Simulation summary

At the r2SCAN level, PdPtP4 (No. 14) shows a net magnetic moment of 0.00 μB/atom.
According to r2SCAN+rVV10, Sr2ScVO6 (No. 225) has a net magnetic moment of 0.00 μB/atom.
According to r2SCAN+rVV10, Ga5P3Se3 (No. 7) has a net magnetic moment of 0.00 μB/atom.
At the r2SCAN+rVV10 level, Ge3SeS5 (No. 157) shows a net magnetic moment of 0.00 μB/atom.
According to HSE06, MgC2 (P42/mnm) has a net magnetic moment of 0.00 μB/atom.
According to r2SCAN+U, Ca4CrV3O12 (No. 2) has a net magnetic moment of 0.00 μB/atom.
At the PBEsol level, Ti5Si3 (No. 140) shows a net magnetic moment of 0.00 μB/atom.
According to r2SCAN, Al2SiC (No. 160) has a net magnetic moment of 0.00 μB/atom.